| Formula | Symmetry | Method | Result |
|---|---|---|---|
| orthorhombic As2Mo2P | Imm2 | PET-MAD-S 1.6 (machine-learned potential) | shear modulus (Hill average) 101.5 GPa; Young's modulus (Hill average) 243.8 GPa; highest zone-centre vibration of the computed cell 448.3 cm⁻¹; energy of mixing from Mo2P3 and Mo2As3 in the P-6m2 structure 34.34 meV/atom; Poisson's ratio (Hill average) 0.201; longitudinal speed of sound in a polycrystal 6.094 km/s |
| monoclinic Cu10MoV | C2/m | MACE-MPA-0 (machine-learned potential) | shear modulus (Hill average) 45.46 GPa; Young's modulus (Hill average) 122.4 GPa; highest zone-centre vibration of the computed cell 230.6 cm⁻¹; Poisson's ratio (Hill average) 0.346; longitudinal speed of sound in a polycrystal 4.757 km/s; transverse speed of sound in a polycrystal 2.307 km/s |
| monoclinic Cd2MgSTe2 | Cm | PET-MAD-S 1.6 (machine-learned potential) | shear modulus (Hill average) 13.83 GPa; Young's modulus (Hill average) 37.46 GPa; Poisson's ratio (Hill average) 0.355; longitudinal speed of sound in a polycrystal 3.579 km/s; transverse speed of sound in a polycrystal 1.698 km/s; elastic Debye temperature 181.1 K |
| monoclinic CaO8SrW2 | P2 | DFT-PBEsol | shear modulus (Hill average) 37.30 GPa; Young's modulus (Hill average) 97.23 GPa; highest zone-centre vibration of the computed cell 892.7 cm⁻¹; energy of mixing from SrWO4 and CaWO4 in the P2/c structure 8.156 meV/atom; Poisson's ratio (Hill average) 0.303; longitudinal speed of sound in a polycrystal 4.495 km/s |
| trigonal Cl6KMgSb | P312 | PET-OMAD-S+D3(BJ) (machine-learned potential) | shear modulus (Hill average) 7.06 GPa; Young's modulus (Hill average) 19.01 GPa; elastic constant C11 40.18 GPa; elastic constant C12 25.91 GPa; elastic constant C13 14.83 GPa; elastic constant C33 18.64 GPa |
| Zn4SeS2Te | I-4 | SevenNet-l3i5 (machine-learned potential) | shear modulus (Hill average) 23.23 GPa; Young's modulus (Hill average) 61.79 GPa; highest zone-centre vibration of the computed cell 277.1 cm⁻¹; energy of mixing from Zn4Se3Te and Zn4S3Te in the I-42m structure -1.502 meV/atom; Poisson's ratio (Hill average) 0.330; longitudinal speed of sound in a polycrystal 4.387 km/s |
| orthorhombic AlCa2IrRh | Imm2 | PET-MAD-S 1.6 (machine-learned potential) | shear modulus (Hill average) 40.53 GPa; Young's modulus (Hill average) 104.8 GPa; Poisson's ratio (Hill average) 0.293; longitudinal speed of sound in a polycrystal 4.603 km/s; transverse speed of sound in a polycrystal 2.491 km/s; elastic Debye temperature 302.6 K |
| monoclinic Ag2Co5CuNi4 | Cm | EAM (force field) | shear modulus (Hill average) 41.24 GPa; Young's modulus (Hill average) 112.2 GPa; highest zone-centre vibration of the computed cell 292.2 cm⁻¹; Poisson's ratio (Hill average) 0.360; longitudinal speed of sound in a polycrystal 4.556 km/s; transverse speed of sound in a polycrystal 2.133 km/s |
| orthorhombic La2N2Pt | Fmmm | SevenNet-l3i5 (machine-learned potential) | shear modulus (Hill average) 37.18 GPa; Young's modulus (Hill average) 100.3 GPa; elastic constant C11 161.8 GPa; elastic constant C12 87.86 GPa; elastic constant C13 62.13 GPa; elastic constant C33 260.3 GPa |
| Ta3V2Ni | Cmmm | PET-OMat-S (machine-learned potential) | shear modulus (Hill average) 44.81 GPa; Young's modulus (Hill average) 124.5 GPa; highest zone-centre vibration of the computed cell 234.7 cm⁻¹; energy of mixing from V5Ni and Ta5Ni in the Cmmm structure -10.79 meV/atom; Poisson's ratio (Hill average) 0.389; longitudinal speed of sound in a polycrystal 4.419 km/s |
| monoclinic Al2GaP2Sb | Cm | DFT-PBEsol | shear modulus (Hill average) 40.32 GPa; Young's modulus (Hill average) 102.0 GPa; Poisson's ratio (Hill average) 0.266; Vickers hardness (empirical estimate) 6.088 GPa; longitudinal speed of sound in a polycrystal 5.828 km/s |
| half-Heusler TiPtGe | F-43m | HISS | shear modulus (Hill average) 77.24 GPa; Young's modulus (Hill average) 203.3 GPa; elastic constant C11 253.1 GPa; elastic constant C12 149.5 GPa; elastic constant C44 101.0 GPa; Poisson's ratio (Hill average) 0.316 |
| tetragonal In2Rh3Ti | P4/mmm | MACE-MPA-0 (machine-learned potential) | shear modulus (Hill average) 36.92 GPa; Young's modulus (Hill average) 101.4 GPa; elastic constant C11 173.6 GPa; elastic constant C12 132.4 GPa; elastic constant C13 123.8 GPa; elastic constant C33 131.5 GPa |
| orthorhombic AlAsGaSb | Pmc21 | DFT-PBEsol | shear modulus (Hill average) 33.43 GPa; Young's modulus (Hill average) 84.85 GPa; Poisson's ratio (Hill average) 0.269; Vickers hardness (empirical estimate) 5.047 GPa; longitudinal speed of sound in a polycrystal 4.734 km/s |
| orthorhombic Re8TaTiW4 | Amm2 | MACE-MPA-0 (machine-learned potential) | shear modulus (Hill average) 105.4 GPa; Young's modulus (Hill average) 286.2 GPa; highest zone-centre vibration of the computed cell 267.3 cm⁻¹; energy of mixing from TiW2Re4 and TaW2Re4 in the I4mm structure -2.205 meV/atom; Poisson's ratio (Hill average) 0.358; longitudinal speed of sound in a polycrystal 5.037 km/s |
| monoclinic Ir2Se3Te3V | Cm | SevenNet-0 (machine-learned potential) | shear modulus (Hill average) 21.76 GPa; Young's modulus (Hill average) 58.78 GPa; highest zone-centre vibration of the computed cell 212.7 cm⁻¹; energy of mixing from VIr2Te6 and VIr2Se6 in the C2/m structure 8.055 meV/atom; Poisson's ratio (Hill average) 0.351; longitudinal speed of sound in a polycrystal 3.314 km/s |
| monoclinic Ag3AuBa3 | C2/m | SevenNet-0 (machine-learned potential) | shear modulus (Hill average) 11.99 GPa; Young's modulus (Hill average) 31.18 GPa; Poisson's ratio (Hill average) 0.300; longitudinal speed of sound in a polycrystal 2.569 km/s; transverse speed of sound in a polycrystal 1.373 km/s; elastic Debye temperature 139.9 K |
| InAl2NP2 | Imm2 | MACE-MPA-0 (machine-learned potential) | shear modulus (Hill average) 40.14 GPa; Young's modulus (Hill average) 106.2 GPa; Poisson's ratio (Hill average) 0.323; longitudinal speed of sound in a polycrystal 6.456 km/s; transverse speed of sound in a polycrystal 3.304 km/s; elastic Debye temperature 417.2 K |
| cubic ordered Mg0.75Hg0.25Se | P-43m | DFT-HSE06 | shear modulus (Hill average) 17.03 GPa; Young's modulus (Hill average) 45.84 GPa; elastic constant C11 62.53 GPa; elastic constant C12 43.09 GPa; elastic constant C44 24.79 GPa; Poisson's ratio (Hill average) 0.346 |
| tetragonal ordered Cd0.5Zn0.5Te | I-42d | DFT-PBEsol | shear modulus (Hill average) 18.48 GPa; Young's modulus (Hill average) 48.86 GPa; elastic constant C11 61.95 GPa; elastic constant C12 38.29 GPa; elastic constant C13 37.87 GPa; elastic constant C33 60.00 GPa |
| tetragonal AgCu2Y6Zn3 | I4mm | PET-OMAD-S (machine-learned potential) | shear modulus (Hill average) 30.40 GPa; Young's modulus (Hill average) 79.02 GPa; highest zone-centre vibration of the computed cell 163.4 cm⁻¹; energy of mixing from Y3CuZn2 and Y3CuAg2 in the P4/mmm structure 0.581 meV/atom; Poisson's ratio (Hill average) 0.299; longitudinal speed of sound in a polycrystal 4.132 km/s |
| Au8Sn | I4/mmm | PET-OMat-S (machine-learned potential) | shear modulus (Hill average) 6.22 GPa; Young's modulus (Hill average) 18.32 GPa; elastic constant C11 133.4 GPa; elastic constant C12 107.8 GPa; elastic constant C13 110.1 GPa; elastic constant C33 124.2 GPa |
| SrCaSe4 | P4/nbm | SevenNet-l3i5 (machine-learned potential) | shear modulus (Hill average) 21.01 GPa; Young's modulus (Hill average) 53.49 GPa; elastic constant C11 65.26 GPa; elastic constant C12 39.69 GPa; elastic constant C13 21.08 GPa; elastic constant C33 62.34 GPa |
| monoclinic As4La3Pd4Sr | C2/m | SevenNet-0 (machine-learned potential) | shear modulus (Hill average) 23.14 GPa; Young's modulus (Hill average) 63.30 GPa; highest zone-centre vibration of the computed cell 172.0 cm⁻¹; energy of mixing from LaPdAs and SrPdAs in the P63/mmc structure -1.946 meV/atom; Poisson's ratio (Hill average) 0.368; longitudinal speed of sound in a polycrystal 3.867 km/s |